Computed values

PuLi2F6 (P-31m) by r2SCAN+U -> opposite-spin valence band edge below the VBM 1.81 eV, opposite-spin CBM relative to the overall CBM 0.97 eV
Sc7NiCl12 (R-3) by r2SCAN -> opposite-spin valence band edge below the VBM 0.44 eV, opposite-spin CBM relative to the overall CBM 0.02 eV
C28H16Cu2F8N2O10 (P-1) by r2SCAN+rVV10 -> opposite-spin valence band edge below the VBM 0.26 eV, opposite-spin CBM relative to the overall CBM 1.47 eV
K3GdF6 (P21/c) by r2SCAN -> opposite-spin valence band edge below the VBM 0.84 eV, opposite-spin CBM relative to the overall CBM 0.13 eV
AmIBr (Pnma) by r2SCAN+rVV10 -> opposite-spin valence band edge below the VBM 2.45 eV, opposite-spin CBM relative to the overall CBM 0.49 eV
6H-cesium nickel trifluoride (P63/mmc) by r2SCAN+U -> opposite-spin valence band edge below the VBM 0.15 eV, opposite-spin CBM relative to the overall CBM 0.18 eV
KU(BO3)2 (R-3) by r2SCAN+U -> opposite-spin valence band edge below the VBM 0.83 eV, opposite-spin CBM relative to the overall CBM 0.48 eV
Pu3Tl2TeO12 (P-1) by r2SCAN+U -> opposite-spin valence band edge below the VBM 0.47 eV, opposite-spin CBM relative to the overall CBM 0.64 eV
C8H2Cu2N12O (C2/c) by r2SCAN+rVV10 -> opposite-spin valence band edge below the VBM 0.41 eV, opposite-spin CBM relative to the overall CBM 3.22 eV
Tl4NpSe4 (C2/m) by r2SCAN+rVV10 -> opposite-spin valence band edge below the VBM 0.26 eV, opposite-spin CBM relative to the overall CBM 0.70 eV
AmFr3Sb2O6 (P-3m1) by r2SCAN -> opposite-spin valence band edge below the VBM 1.49 eV, opposite-spin CBM relative to the overall CBM 1.25 eV
CrIn2SrF8 (P-1) by r2SCAN+U -> opposite-spin valence band edge below the VBM 0.94 eV, opposite-spin CBM relative to the overall CBM 0.05 eV